First-principles data

## Al(C2H5)F2 on Al/Rh-terminated RhAl(110)
rev-vdW-DF2 results
remark: this method missed its lab check on binding energies
adsorption free energy in the harmonic approximation at 200 °C and 10 Pa: -0.53 eV
adsorption free energy in the harmonic approximation at 300 °C and 10 Pa: -0.25 eV
adsorption free energy in the harmonic approximation at 400 °C and 10 Pa: 0.02 eV

## loss of H⁻ from gaseous In(O)H⁻ to give InO
ωB97M-V//ωB97X-D3(BJ) results
remark: not checked against measurements
dissociation energy (T = 0 K): 2.55 eV

## La/Al co-doped SrTiO3 perovskite (1 La replacing Sr and 1 Al replacing Ti per 4 f.u.), (110) film, biaxial strain ε = 0%, minimum-energy configuration among those sampled, P1
HSE06 on r2SCAN+rVV10 geometries results
remark: not checked against measurements; for one orientation of the dopants; its symmetry isn't settled
calculated energy gap: 3.51 eV

## initially bare TiN(100), then modified (N replaced by O: 8.4 per nm²), recoil ejection of O from the surface, O sitting 0.18 Å below the top atom, 5-fold coordinated to substrate Ti, kicked straight out along the normal, lateral cell area 0.71 nm², 0 K
RPBE on r2SCAN geometries results
remark: not checked against measurements
unrelaxed binding energy of O (cost of removal as a neutral atom, all atoms fixed): 7.74 eV

## isolated slab with 6 metal-atom layers built from bulk P21/c HfO2 in the (-111) orientation, 2×1 cell, bare, doped with 2 Al for Hf and 1 O vacancy per 87 Å² cell, dopants in the middle layers
r2SCAN+rVV10 results
remark: not checked against measurements
ΔE_sol vs. corundum and monoclinic HfO2: 1.709 eV per Al
abs. change in face-to-face E_vac offset (doped vs. undoped): 0.03 eV

## amorphous Al2O3 bearing 7.2 OH groups per square nanometer, surface O atom (bonded to 3 Al; 3.8 Å below the adsorbate-free surface's top heavy atom) beside reacted ZnEt2 (split into C2H5Zn (on O) and C2H5 (on Al)), coverage 0.45 × 10¹⁴ cm⁻²
r2SCAN on r2SCAN+rVV10 geometries results
remark: one small patch, and a learned potential made the glass; the surface is metastable, as it has a lower form; other products may be lower
ground-state Bader charge of O: -1.66 e
QTAIM charge of O in the presence of the core hole, including the hole's charge: -0.94 e

## CuInP2S6-type monolayer of CuInP2Se6 at the transition state of uniform reversal with its dipole like the polar form's, the polar form is taken with its dipole pointing up, in an applied vertical field D/ε0, positive upward, atoms held fixed
r2SCAN+rVV10 results
remark: not checked against measurements
energy relative to its polar form at -2 V/nm: 100.78 meV per 10-atom cell
energy relative to its polar form at -1 V/nm: 107.91 meV per 10-atom cell
energy relative to its polar form at -0.4 V/nm: 112.27 meV per 10-atom cell
energy relative to its polar form at 0 V/nm: 115.20 meV per 10-atom cell
energy relative to its polar form at 0.4 V/nm: 118.17 meV per 10-atom cell
energy relative to its polar form at 1 V/nm: 122.66 meV per 10-atom cell

## NiSi (Pnma), randomly placed interstitial H atoms, 3.1 per 100 lattice sites, atoms at rest, averaged over directions
r2SCAN + Kubo-Greenwood on PBEsol geometries results
remark: not checked against measurements; the extrapolation to zero broadening is over 20% unsure; may be somewhat high, as the method gives the perfect crystal a resistivity too
ρ_res: 3.6 μΩ·cm
concentration-normalised residual resistivity of the defects: 1.2 μΩ cm per % of sites